non-crystalline SiO2 with 4.1 surface OH groups per square nanometer, reaction O-H* + HfCpCl3 → O-HfCl3* + CpH (HfCpCl3 = trichloro(cyclopentadienyl)hafnium) at a full inhibitor layer of bis(dimethylamino)dimethylsilane (bound by SiMe2(NMe2)2 + H* → SiC4H12N* + C2H7N; 2.1 per nm²), less one molecule per cell,, 1.45 nm² cell, gas at 10 Pa by transition-state theory on ωB97M-V//r²SCAN+rVV10 (remark: not checked against measurements; one patch of a glass that a learned potential made; the reference layer relaxed to a lower form; the slab has a lower form; with estimated vibrations) -> log10(r_net / s⁻¹) per site at 150 °C, competing reactions neglected -12.8, log10(r_net / s⁻¹) per site at 250 °C, competing reactions neglected -10.9, log10(r_net / s⁻¹) per site at 350 °C, competing reactions neglected -9.5